Calculated properties

When the (010) surface of Mn2FePb3 (Cmmm) is calculated with r2SCAN, the surface energy γ is 0.7 J/m^2.

When hexagonal YZn3P3 (No. 194) is calculated with r2SCAN, the calculated minimum direct band gap is 1.50 eV.

When the P_Te defect in trigonal CdZn4Te5 (No. 156) is calculated with the study of a defect (r2SCAN+rVV10, against HSE06's band edges), the defect formation energy for a midgap Fermi level, minimized over the allowed atomic chemical potentials is 0.12 eV.

We ran r2SCAN on Ba8Sr23NiO32 (Pmmm) and found that its ΔEf is -2.8 eV atom⁻¹.

When orthorhombic V3SiC (No. 63) is calculated with r2SCAN+rVV10, the magnetic moment is 0.0 Bohr magnetons per atom.

When rhombohedral K2BrCl (No. 166) is calculated with r2SCAN+rVV10, the G is 10 GPa and the modulus of elasticity is 26 GPa.

We ran r2SCAN on orthorhombic Pt5In2 (No. 66) and found that its average volume per atom is 17 A^3/atom.

We ran a search for surface states (r2SCAN, from the crystal's gap and with no slab) on hexagonal Y3InN2 (No. 194) (remark: with no slab calculated) and found that its semilocal-DFT surface bandgap is 0.00 eV.